DFT results

1. AlGaBaTe4 (I222): LDA CBM effective mass 0.23 m_0